{"formula": "NiAuSn", "sg": "I4/mmm, #139", "case": "+1.5% uniaxial deformation along [100], cell otherwise fixed", "xc": "HSE06", "calculated bandgap energy [eV]": 0.00}
{"formula": "Ag2CdGeO4", "sg": "I-4", "xc": "r²SCAN", "remark": "doubtful: the gap is so narrow that the bands may be crossed or inverted", "calculated Eg (direct) [eV]": 0.289}